DFT results

## OH-terminated α-cristobalite SiO2(101) with 4.9 single Si-OH groups per nm², band of the torsion of OH bonded to Si (one mode per cell) at the reacting site before the step Zn-O-H* + Hf(NMe2)4 → Zn-O-Hf(NMe2)3* + HNMe2 (earlier: ZnMe2 binds at O-H and loses Me as CH4, then H2O replaces the grafted group's Me with OH, releasing CH4), 1.6 nm² cell
PBEsol results
remark: not checked against measurements; rough, from few k-points
sum of the two in-plane components of the infrared intensity per cell: 200 km/mol

## pristine Ir(111), band of the skeletal bend at N bonded to two C and two Ir (mixed with the skeletal bend at Ir bonded to 9 Ir and N; the 3rd highest in wavenumber of 3 such; one mode per cell) at the reacting site after the step Ti(NMe2)4 → Ti(NMe2)3* + NMe2*, 1.0 nm² cell
r2SCAN+rVV10 results
remark: not checked against measurements; the product may have lower forms
per-cell infrared absorption intensity for light polarized normal to the surface: 0.1 km/mol

## pristine Rh(111), band of the in-plane vibration of H bonded to three Rh (the lower in wavenumber of 2 such; one mode per cell) at the reacting site before the step Et* + H* → C2H6 (earlier: C2H6 dissociates at a bond to H), 1.0 nm² cell
PBEsol results
remark: not checked against measurements
per-cell infrared absorption intensity for light polarized normal to the surface: 0.0 km/mol

## clean (2 × 1) Si(001) surface, band of the bend of H bonded to Si and Sn (the lower in wavenumber of 2 such; one mode per cell) at the reacting site after the step SnH4(g) → SnH3* + H* (at neighbouring atoms of two dimers in one row (bare Si and bare Ge)), 2.4 nm² cell
PBEsol results
remark: not checked against measurements; the product may have lower forms; less sure, as it couples to atoms that were held; rough, from few k-points
sum of the two in-plane components of the infrared intensity per cell: 1900 km/mol

## mixed adlayer of H2S, SH and H on sphalerite-structure ZnS(110), formed by adsorbing one molecule per top-layer Zn and dissociating a third of the molecules, band of the wag of SH2 bonded to Zn (mixed with the rock of SH2 bonded to Zn; the 2nd highest in wavenumber of 3 such; one mode per cell) at the reacting site after the step S-H* + MoO2Cl2 → S-MoO2Cl* + HCl, 1.2 nm² cell
PBEsol results
remark: not checked against measurements; the product may have lower forms; rough, from few k-points
sum of the two in-plane components of the infrared intensity per cell: 12 km/mol

## pristine Mo(110), band of the C-H stretch of CH bonded to two C and Co (the lower in wavenumber of 2 such; 2 modes per cell) at the reacting site after the step CoCp(CO)2 → Co(C5H5)(CO)* + CO*, 1.1 nm² cell
rev-vdW-DF2 results
remark: not checked against measurements; the product may have lower forms
per-cell infrared absorption intensity for light polarized normal to the surface: 0.0 km/mol

## Ru(0001) with a (2×2) O adlayer at quarter-monolayer coverage in hcp hollows, band of the C-H stretch of CH2 bonded to C and Ru (the higher in wavenumber of 2 such; one mode per cell) at the reacting site after the step Pt(MeCp)Me3 → C9H15Pt* + H* (Pt(MeCp)Me3 dissociates at a C-H bond of the ring's methyl), 1.0 nm² cell
rev-vdW-DF2 results
remark: not checked against measurements; the product may have lower forms
per-cell infrared absorption intensity for light polarized normal to the surface: 0.2 km/mol

## hydroxylated monoclinic HfO2(-111), with 2.3 terminal OH and 2.3 bridging OH per nm², band of the Hf-O stretch of OH bonded to Hf (mixed with the torsion of OH bonded to Hf; 3 modes per cell) at the reacting site before the step O-H* + HfI4 → O-HfI3* + HI, 1.3 nm² cell
r2SCAN+rVV10 results
remark: not checked against measurements; less sure, as it couples to atoms that were held
per-cell infrared absorption intensity for light polarized normal to the surface: 110 km/mol

## β-Si3N4(0001) with 6.0 NH2/nm² and 6.0 NH/nm², band of the scissor of NH2 bonded to Si (one mode per cell) at the reacting site after the step N-H* + SiMe3Cl → N-SiMe2Cl* + CH4, 1.5 nm² cell
PBEsol results
remark: not checked against measurements; the product may have lower forms; rough, from few k-points
sum of the two in-plane components of the infrared intensity per cell: 12 km/mol

## Si0.5Ge0.5(100)-(2×1), with one H on each dimer atom, band of the bend of GeH bonded to two Ge and Si (2 modes per cell) at the reacting site before the step Si-H* + Hf(NMe2)4 → Si-Hf(NMe2)3* + HNMe2, 1.2 nm² cell
PBEsol results
remark: not checked against measurements; one random arrangement of the alloy
per-cell infrared absorption intensity for light polarized normal to the surface: 0.3 km/mol

## amorphous InGaZnO4 with 6.9 OH per nm², band of the symmetric C-H stretch of CH3 bonded to Al (2 modes per cell) at the reacting site before the step O-H* + O-AlMe2* → (O)2AlMe* + CH4 (earlier: AlMe3 monomer binds at O-H and loses Me as CH4), 1.2 nm² cell
PBEsol results
remark: not checked against measurements; one small patch, and a learned potential made the glass; rough, from few k-points
sum of the two in-plane components of the infrared intensity per cell: 66 km/mol

## hydroxyl-covered (0001) face of alpha-Al2O3 with 15.3 bridged OH groups/nm², band of the bend of OH bonded to two Al (the 3rd highest in wavenumber of 4 such; one mode per cell) at the reacting site after the step O-SiMe3* + AlMe3 → O-AlMe2* + SiMe4 (earlier: SiMe3(NMe2) binds at O-H and loses NMe2 as HNMe2), 1.4 nm² cell
PBEsol results
remark: not checked against measurements; the product may have lower forms; less sure, as it couples to atoms that were held; rough, from few k-points
sum of the two in-plane components of the infrared intensity per cell: 330 km/mol